DFT results

Os_Ti in antiferrodistortive strontium titanium oxide (net magnetization 2 μB (q = 0), 1 μB (q = -1)) was studied in HISS (remark: depends on the cell's size; may include a distortion of the host itself; such barriers missed their lab check, and real ones can be far lower), where its classical capture barrier from the configuration-coordinate curves (electron capture at charge 0) equals 0.01 eV, its Marcus capture barrier (electron capture at charge 0) equals 0.02 eV and its Marcus capture barrier (hole capture at charge -1) equals 2.06 eV.

A surface Ti atom (bonded to 5 N, and to I of the adsorbate; 0.1 Å below the adsorbate-free surface's top heavy atom; one of 3 alike) beside reacted SiI4 (split into I3Si (on Ti) and I (on Ti)) on bare TiN(100) (coverage 0.86 per nm²) was studied in PBEsol ΔSCF on r2SCAN+rVV10 geometries (remark: its lab check passed, but had no case like this; its calibration, in a metal, may not carry over; other products may be lower), where its core-level Ti 2p3/2 binding energy (from the Fermi level, calibrated to one measured line) equals 454.92 eV.

The Br_Te–V_Cd pair in zinc blende cadmium(II) telluride in No. 216 (charge -1, atom: Te with 3 Cd at 2.77 to 2.79 Å, 2.5 Å from the defect) was studied in HSE06 ΔSCF on r2SCAN geometries (remark: such values missed their lab check, which had only other elements), where its core-level Te 3d binding-energy shift (relative to the perfect crystal) equals -0.76 eV.

The Y_Zr–Hᵢ pair in ordered Hf₀.₅Zr₀.₅O₂ in No. 7 (total magnetization (μB): 1 for q = -1, 0 for q = -2, metastable minimum for q = -1) was studied in HSE06 hybrid DFT (remark: one charge is never the lowest (negative U); the host also self-traps holes; such barriers missed their lab check, and real ones can be far lower), where its classical capture barrier from the configuration-coordinate curves (hole capture at charge -2) equals 0.13 eV and its Marcus capture barrier (hole capture at charge -2) equals 0.01 eV.

Within rev-vdW-DF2, the reaction CHCHN* → HCN* + CH* on Ni/Si-terminated NiSi(010) (axes b < a < c) (remark: this method missed its lab check; the barrier may be too low, as DFT didn't follow the whole path) is found to have an activation barrier from the adsorbed reactant of 1.29 eV.

Within rev-vdW-DF2, the elementary step CH₃OH* → CH₂OH* + H* on EtCp-covered Rh(111) (1.9 EtCp nm⁻²) (surface cell area 1.57 nm²) (remark: not checked against measurements) is found to have a reaction energy (each species adsorbed separately) of -0.04 eV.

The Ge_Y–Ge_Y pair in cubic yttrium(III) oxide in No. 206 (most favourable atomic arrangement for each defect charge) was studied in DD-r2SCAN (remark: not checked against measurements), where its relaxation volume (charge 0) equals -6.2 Å³, its slope of the formation energy with tensile biaxial strain in the (001) plane (charge 0, minimum over orientations) equals 28 meV/%, its slope of the formation energy with tensile biaxial strain in the (001) plane (charge 0, maximum over orientations) equals 81 meV/%, its slope of the formation energy with tensile strain under uniaxial stress along [110] (charge 0, minimum over orientations) equals -4 meV/% and its slope of the formation energy with tensile strain under uniaxial stress along [110] (charge 0, maximum over orientations) equals 63 meV/%.

Within r2SCAN+rVV10//rev-vdW-DF2, NH3 adsorbed on Mo(321) precovered with 1.8 acac per nm² (1.67 nm² cell, acac: acetylacetonate) (remark: the same calculation in rev-vdW-DF2 missed its lab check on clean surfaces; the layer has a lower arrangement that the search missed; the clean surface's cell may differ in width) is found to have a change in adsorption energy from the clean surface (positive if weaker) of 0.03 eV.